HSE run on TaW₃ [P4/mmm, tetragonal], Ti_W (next to 8 W), sublattice concentration 1/24 finished: density of states within about 0.4 eV of the Fermi energy = 0.378 states/eV per atom
GGA-PBEsol run on ScFe₁₂ [Immm, orthorhombic], neutral V_Fe (site 1 of 3), supercell of 26 atoms (remark: doubtful: it relaxed to a cell whose proportions differ from the given one's by over 8%) finished: density of states within about 0.4 eV of the Fermi energy = 1.362 states/eV per atom, spin polarisation in the vicinity of the Fermi level = 14.76 %, total spin moment per cell = 39.61 μ_B, highest spin magnetic moment among all atomic sites = 2.304 μ_B
r2SCAN+rVV10 run on Pd₃As [P1, triclinic], neutral Hᵢ, supercell of 32 atoms finished: density of states within about 0.4 eV of the Fermi energy = 0.377 states/eV per atom
r2SCAN+D4 run on In₄S₂Se₃Te [Pm, monoclinic], 2D sheet, 2-layer slab (remark: doubtful) finished: electron affinity (EA) = 5.93 eV